Computed values

r²SCAN gives AcIrZn (space group No. 194) an interband ε2 (0.5 eV) of 37, an interband ε2 (0.75 eV) of 30, an interband ε2 (1 eV) of 33, an interband ε2 (1.25 eV) of 26, an interband ε2 (1.5 eV) of 20 and an interband ε2 (2 eV) of 27.
r²SCAN predicts that Li3CmBi2 (space group P-3m1) has an interband ε2 (0.5 eV) of 0.60, an interband ε2 (0.75 eV) of 0.67, an interband ε2 (1 eV) of 5.1, an interband ε2 (1.25 eV) of 11, an interband ε2 (1.5 eV) of 12 and an interband ε2 (2 eV) of 14.
r²SCAN gives Hf2ZrNi9 (space group P4/mmm) an interband ε2 (3 eV) of 27 and an interband ε2 (5 eV) of 7.3.
r²SCAN gives Au5Y2Zn5 (space group No. 47) an interband ε2 (3 eV) of 10 and an interband ε2 (5 eV) of 7.6.
r²SCAN predicts that AsAu3Sn4 (space group No. 65) has an interband ε2 (0.5 eV) of 170, an interband ε2 (0.75 eV) of 110, an interband ε2 (1 eV) of 86, an interband ε2 (1.25 eV) of 60, an interband ε2 (1.5 eV) of 42 and an interband ε2 (2 eV) of 21.
r²SCAN gives B2C2Y (space group No. 127) an interband ε2 (3 eV) of 4.8 and an interband ε2 (5 eV) of 4.6.
r²SCAN predicts that Y2NiAuAl6 (space group P4mm) has an interband ε2 (3 eV) of 16 and an interband ε2 (5 eV) of 7.5.
r²SCAN predicts that Hf3ZrCo2 (space group Pmc21) has an interband ε2 (0.5 eV) of 48, an interband ε2 (0.75 eV) of 30, an interband ε2 (1 eV) of 23, an interband ε2 (1.25 eV) of 25, an interband ε2 (1.5 eV) of 27 and an interband ε2 (2 eV) of 21.
r²SCAN gives Sc2C (space group Cmcm) an interband ε2 (3 eV) of 8.3 and an interband ε2 (5 eV) of 7.0.
r²SCAN predicts that ZrNiAuIn (space group F-43m) has an interband ε2 (0.5 eV) of 24, an interband ε2 (0.75 eV) of 32, an interband ε2 (1 eV) of 26, an interband ε2 (1.25 eV) of 20, an interband ε2 (1.5 eV) of 17 and an interband ε2 (2 eV) of 13.
r²SCAN gives BiGaZr6 (space group No. 200) an interband ε2 (3 eV) of 14 and an interband ε2 (5 eV) of 9.5.
r²SCAN gives CsCl-type HgLi an interband ε2 (0.5 eV) of 9.1, an interband ε2 (0.75 eV) of 12, an interband ε2 (1 eV) of 15, an interband ε2 (1.25 eV) of 14, an interband ε2 (1.5 eV) of 14 and an interband ε2 (2 eV) of 15.
r²SCAN gives ordered ZnGa0.75Al0.25 (space group No. 12) an interband ε2 (0.5 eV) of 80, an interband ε2 (0.75 eV) of 79, an interband ε2 (1 eV) of 75, an interband ε2 (1.25 eV) of 68, an interband ε2 (1.5 eV) of 60 and an interband ε2 (2 eV) of 37.
r²SCAN gives InYZr2 (space group No. 63) an interband ε2 (0.5 eV) of 62, an interband ε2 (0.75 eV) of 51, an interband ε2 (1 eV) of 39, an interband ε2 (1.25 eV) of 28, an interband ε2 (1.5 eV) of 24 and an interband ε2 (2 eV) of 13.
r²SCAN predicts that Ca2Mg2Zn (space group No. 36) has an interband ε2 (3 eV) of 4.8 and an interband ε2 (5 eV) of 2.4.
r²SCAN predicts that Au2GaLaSi (space group No. 129) has an interband ε2 (0.5 eV) of 53, an interband ε2 (0.75 eV) of 27, an interband ε2 (1 eV) of 20, an interband ε2 (1.25 eV) of 16, an interband ε2 (1.5 eV) of 13 and an interband ε2 (2 eV) of 17.
r²SCAN gives AlBa2In2 (space group No. 12) an interband ε2 (3 eV) of 12 and an interband ε2 (5 eV) of 4.2.
r²SCAN gives Heusler MnNi2Sn (space group No. 225) an interband ε2 (3 eV) of 13 and an interband ε2 (5 eV) of 6.7.
r²SCAN predicts that Al6NiSi4Y2 (space group No. 166) has an interband ε2 (0.5 eV) of 15, an interband ε2 (0.75 eV) of 22, an interband ε2 (1 eV) of 19, an interband ε2 (1.25 eV) of 17, an interband ε2 (1.5 eV) of 18 and an interband ε2 (2 eV) of 23.
r²SCAN gives SiTa3 (space group No. 62) an interband ε2 (3 eV) of 19 and an interband ε2 (5 eV) of 12.
r2SCAN+rVV10 gives Ag4GeSb3Sr2 (space group No. 115) an interband ε2 (3 eV) of 12 and an interband ε2 (5 eV) of 6.3.
r²SCAN gives GeLi2Pd3 (space group No. 164) an interband ε2 (0.5 eV) of 64, an interband ε2 (0.75 eV) of 54, an interband ε2 (1 eV) of 33, an interband ε2 (1.25 eV) of 24, an interband ε2 (1.5 eV) of 17 and an interband ε2 (2 eV) of 12.
r²SCAN predicts that A-site-ordered perovskite AgCu3O12V4 has an interband ε2 (0.5 eV) of 27, an interband ε2 (0.75 eV) of 12, an interband ε2 (1 eV) of 10, an interband ε2 (1.25 eV) of 6.6, an interband ε2 (1.5 eV) of 7.0 and an interband ε2 (2 eV) of 8.5.
r²SCAN gives Sr2Ag4SnGe3 (space group P-4m2) an interband ε2 (3 eV) of 10 and an interband ε2 (5 eV) of 5.5.
r²SCAN predicts that HfPdZr (space group No. 129) has an interband ε2 (3 eV) of 16 and an interband ε2 (5 eV) of 11.
r²SCAN predicts that Ti2Nb2GaC3 (space group P63/mmc) has an interband ε2 (0.5 eV) of 37, an interband ε2 (0.75 eV) of 32, an interband ε2 (1 eV) of 40, an interband ε2 (1.25 eV) of 36, an interband ε2 (1.5 eV) of 31 and an interband ε2 (2 eV) of 29.
r²SCAN gives Au4Y5Zn (space group No. 123) an interband ε2 (3 eV) of 7.4 and an interband ε2 (5 eV) of 6.4.
r²SCAN gives Al4Pt3Sr2Zn (space group No. 115) an interband ε2 (0.5 eV) of 90, an interband ε2 (0.75 eV) of 58, an interband ε2 (1 eV) of 34, an interband ε2 (1.25 eV) of 31, an interband ε2 (1.5 eV) of 20 and an interband ε2 (2 eV) of 14.
r²SCAN predicts that ordered W0.375Mo0.625 (space group No. 25) has an interband ε2 (3 eV) of 24 and an interband ε2 (5 eV) of 25.
r²SCAN gives Ga3NiTi2 (space group No. 25) an interband ε2 (3 eV) of 19 and an interband ε2 (5 eV) of 14.
r²SCAN predicts that MgPdSn (space group No. 216) has an interband ε2 (3 eV) of 3.3 and an interband ε2 (5 eV) of 5.2.
r²SCAN gives InPt3Sb2 (space group No. 63) an interband ε2 (0.5 eV) of 104, an interband ε2 (0.75 eV) of 45, an interband ε2 (1 eV) of 28, an interband ε2 (1.25 eV) of 30, an interband ε2 (1.5 eV) of 24 and an interband ε2 (2 eV) of 15.